DFT results

non-crystalline Si3N4 with 4.3 surface NH2 and 4.3 surface NH per square nanometer, reaction [C2H3O2]* + Ru(chd)(CO)3 → [C2H3O2]Ru(chd)(CO)2* + CO (Ru(chd)(CO)3 = tricarbonyl(1,3-cyclohexadiene)ruthenium) at a full inhibitor layer of acetic acid (bound by AcOH + NH2* → C2H3O2* + NH3; 4.3 per nm²), less one molecule per cell,, A = 1.16 nm² per cell
functional: optB88-vdW//r2SCAN+rVV10
remark: not checked against measurements; its edge-sharing tetrahedra may be unusually reactive; one patch of a glass that a learned potential made; the separated products may be too high; the slab has a lower form
ΔE, separated reactants → separated products: 0.73 eV

Σ5 (430)/(100)[001] asymmetric tilt grain boundary in bcc Ta
functional: r2SCAN
remark: not checked against measurements
separation work: 3.88 J/m^2

dissociation of adsorbed SiI3N(CH3)2 into SiI2N(CH3)2* and I* on Si-terminated t-MoSi2(112) (tetragonal)
functional: harmonic transition-state theory on rev-vdW-DF2
remark: this method missed its lab check on barriers
log10 of the rate constant of the forward reaction in s⁻¹ at 200 °C: 10.7
log10 of the rate constant of the forward reaction in s⁻¹ at 300 °C: 11.1
log10 of the rate constant of the forward reaction in s⁻¹ at 400 °C: 11.3
log₁₀(k_−1/s⁻¹), reverse step, per site with θ = 1 for each reacting adsorbate, T = 300 °C: -3.5
log10 of the reaction probability per incident gas molecule at 300 °C: 0.0

SiH2Br2 adsorbed on Mo(110)
functional: optB88-vdW//rev-vdW-DF2
remark: the same calculation in rev-vdW-DF2 missed its lab check; some starts fell apart, so it may be short-lived
adsorbate binding energy (negative = attractive): -2.58 eV
E_form (ref. HBr(g), SiH4(g), H2(g)): -4.15 eV

TiN(111), with a full layer of O in the places of the next N, and H on one O in three, carrying the product of O-H* + MoO2Cl2 → O-MoO2Cl* + HCl, reaction MoO2Cl* + H2 → (MoO2Cl·H2)* (with its H-H bond parted), 0.93 nm² supercell, gas pressure 10 Pa
functional: transition-state theory on r2SCAN+rVV10
remark: not checked against measurements; includes a surface proton's move; other bonds change too; with estimated vibrations
lg(A/s⁻¹) for the forward reaction of the adsorbed reactant, T = 250 °C: 11.3
base-10 logarithm of the unimolecular rate constant from the adsorbed state in s⁻¹ at 250 °C: -7.0

amorphous phase of In-Ga-Zn-O with 10:1:1 cation stoichiometry, O atom (neighbours In at 2.06 Å (which has 4 O), In at 2.20 Å (6 O), In at 2.20 Å (6 O), In at 2.42 Å (5 O); 2.83 Å from the defect) at an O vacancy (charge 0; the missing O was bonded to 2 In and 1 Ga; nearest metals Ga at 1.8 Å, In at 2.1 Å, In at 2.6 Å, In at 3.1 Å and In at 3.2 Å)
functional: HSE06 on r2SCAN geometries
remark: such values missed their lab check; a learned potential made the glass; it may ionize in a larger cell
C_Q (e²qQ/h) of ¹⁷O: -2.66 MHz
electric field gradient asymmetry parameter: 0.29

polar o-HfO2 with 6.25% of the cations replaced by Sr and 3.12% of the O sites left vacant as compensation, biaxially strained (+2%) (111) film, one Hf30Sr2O62 special quasi-random supercell, monodomain state, direction 1 the long axis and direction 3 the polar axis, with P measured from fluorite
functional: PBEsol
remark: not checked against measurements; the polar phase is strongly distorted
e33 piezoelectric coefficient: -1.38 C/m2
e31 piezoelectric coefficient: -1.79 C/m2
e32 piezoelectric coefficient: -1.95 C/m2
e15 piezoelectric coefficient: -0.28 C/m2
e24 piezoelectric coefficient: 0.42 C/m2

amorphous In-Zn oxide (In:Zn = 1:5), Zn atom (neighbours O at 1.90, 2.01, 2.02 and 2.11 Å; nearest metal Zn at 2.79 Å), defect-free, quenched sample 1
functional: r2SCAN
remark: not checked against measurements; a learned potential made the glass
ΔE_B(Zn 1s, initial state) with respect to the pristine-film Zn average: 0.19 eV

wet-etch step in which aqueous OH⁻ breaks the Sn-O bond of the SnO2 cluster model Sn(OH)3-OSn(OH)3, no further explicit waters, etchant at 1 mol/L, hydrolysis
functional: PBE0-D3(BJ)/SMD//B3LYP-D4
remark: this method missed its lab check; includes the metal's uptake of water; the metal may hold too few waters; with so few waters the separated reactants lie too high, so the etchant seems too reactive; forms with a further bridge, which can be much lower, were left out
G(reactant complex) − G(separated reactants) at 25 °C: -118.9 kJ mol⁻¹
free energy change from the separate reactants to the Sn-O bond-breaking transition state at 25 °C: -27.7 kJ mol⁻¹
Gibbs energy ΔG of the post-reactive complex relative to the reactants at infinite separation (25 °C): -43.5 kJ mol⁻¹

4H-silicon carbide, O substitutional on C adjacent to a H interstitial (O_C–H_i), 4H polytype, charge +1, C1 symmetry, local vibrational mode: the 2nd highest of 4, a bend or wag of H across its bonds to Si and Si
functional: RPBE at r2SCAN's lattice
remark: the structure may be metastable in r2SCAN
harmonic wavenumber ν̃: 1108 cm-1

anatase TiO2:La,Mo (2 La and 1 Mo at Ti sites, 8-formula-unit cell), most stable of the configurations tested, unstressed, P1 space group, axes in the ideal anatase setting with a ≤ b
functional: PBEsol
remark: not checked against measurements; the anatase cell is probably only metastable; the anatase cell is partly reconstructed
unit-cell edge length a: 3.789 angstrom
unit-cell edge length b: 3.903 angstrom
unit-cell dimension c: 10.842 angstrom
cell volume per formula unit: 39.36 Å3
largest absolute difference between a cell angle and 90°: 10.2 °

gas-phase oxidative addition Ir(EtCp)(CO) + H2 → IrH2(EtCp)(CO)
functional: PW6B95-D3(BJ)//ωB97X-D3(BJ)
remark: the same calculation in ωB97M-V missed its lab check on activation energies; strong spin-orbit coupling is left out
activation enthalpy ΔH‡ at 298 K for the triplet pathway from isolated reactants: 54.3 kJ mol⁻¹